crystal	symmetry	system	theory	remark	energy of substitution [eV]
MgInGaO4	Imma	Ge substituting for In, 1 in 4	optB88-vdW	doubtful: it includes the strain energy of another functional's geometry	1.02
c-boron nitride	-	phosphorus-on-nitrogen substitution, 1 in 27	DFT (r2SCAN)	-	7.11
B2 cobalt aluminide	-	ruthenium-on-cobalt substitution, 1 in 16	DFT (r2SCAN)	-	-0.56
MoMnFeGa	F-43m	Ge substituting for Ga, 1 in 8	DFT-LDA	doubtful: it includes the strain energy of another functional's geometry	0.06
β-Ti3Au	-	ruthenium-on-titanium substitution, 1 in 24	DFT (PBEsol)	-	-0.44
ordered Ga0.25Al0.75Sb	No. 6	lead-on-gallium substitution, 1 in 4	DFT (r2SCAN)	-	1.17
N3 Nb1 Ta2	No. 174	molybdenum-on-niobium substitution, 1 in 6	DFT (r2SCAN)	-	2.44
B20 ruthenium monosilicide	-	lithium-on-ruthenium substitution, 1 in 16	MS1	doubtful: it includes the strain energy of another functional's geometry	0.69
As1 Au1 Pd5	No. 123	zinc-on-palladium substitution (11-fold site), 1 in 20	DFT (r2SCAN)	-	-0.24
In1 Pd7	No. 225	gallium-on-indium substitution, 1 in 4	MS-B86bl	doubtful: it includes the strain energy of another functional's geometry	-0.23
geikielite (MgTiO3)	R-3	Fe substituting for Mg, 1 in 8	rMS-RPBEl	doubtful: it includes the strain energy of another functional's geometry	3.88
AgCu3Zn4	P4/mmm	Cd substituting for Cu (site 3 of 3), 1 in 12	PET-OMAD-S (machine-learned potential)	-	0.62
Ru (ruthenium)	-	substitutional gold, 1 in 36	MACE-MPA-0 (machine-learned potential)	-	1.52
La7 Pt4 Ru1	No. 8	gold-on-platinum substitution (site 4 of 4), 1 in 12	hybrid DFT (HSE06)	doubtful: it includes the strain energy of another functional's geometry	1.09
CaNbIr2Al	I-4m2	Sn substituting for Al, 1 in 5	DFT-LDA	doubtful: it includes the strain energy of another functional's geometry	1.06
Mg6IrZn	I4/mmm	Sn substituting for Zn, 1 in 9	rMS-RPBEl	doubtful: it includes the strain energy of another functional's geometry	0.49
C4 Nb2 Ta1 V1	No. 166	germanium-on-carbon substitution (next to 3 Nb and 3 Ta), 1 in 16	DFT (PBEsol)	-	3.95
Ca1 F1 O1	No. 12	nitrogen-on-oxygen substitution, 1 in 8	DFT (r2SCAN)	-	3.15
Mg3 Pd2 Pt1 Y3	No. 157	tin-on-magnesium substitution, 1 in 9	MS0	doubtful: it includes the strain energy of another functional's geometry	-0.91
YSi2 (yttrium disilicide)	No. 191	silver-on-yttrium substitution, 1 in 8	DFT (r2SCAN)	-	3.75
ordered Mg0.375Zn0.625O	No. 160	calcium-on-magnesium substitution (site 3 of 3), 1 in 9	DFT (PBEsol)	-	0.01
Ag1 Cu1 In2 Te4	No. 121	zinc-on-silver substitution, 1 in 4	hybrid DFT (HSE06)	doubtful: it includes the strain energy of another functional's geometry	0.29
ordered Ge0.75Si0.25	No. 5	arsenic-on-silicon substitution (next to 3 Ge and 1 Si), 1 in 6	PET-OMat-S (machine-learned potential)	-	-0.14
Ca2 In8 Sn1	No. 65	hafnium-on-calcium substitution, 1 in 6	hybrid DFT (HSE06)	-	1.13
Ca3 Ge2 In4	No. 157	aluminum-on-indium substitution (12-fold site), 1 in 12	DFT (r2SCAN)	-	0.24
Au3 Ba1 Si1	No. 107	zinc-on-gold substitution (9-fold site), 1 in 15	hybrid DFT (HSE06)	-	0.25
Ga2 In1 P2 Sb1	No. 44	silicon-on-phosphorus substitution (next to 4 Ga), 1 in 10	optPBE-vdW	doubtful: it includes the strain energy of another functional's geometry	0.85
Sn3 Zr5	No. 193	aluminum-on-tin substitution, 1 in 12	DFT (r2SCAN)	-	0.45
rock-salt InP	Fm-3m	Cl substituting for P, 1 in 16	hybrid DFT (HSE06)	-	-2.29
ordered Hf0.5Zr0.5GeAs	No. 99	antimony-on-arsenic substitution (5-fold site), 1 in 8	SCAN+rVV10	-	0.74
Cs1 Hg1	No. 2	zinc-on-mercury substitution (9-fold site), 1 in 16	rev-vdW-DF2	doubtful: it includes the strain energy of another functional's geometry	0.65
Ca1 S2 Y1	No. 194	strontium-on-calcium substitution, 1 in 8	hybrid DFT (HSE06)	-	0.03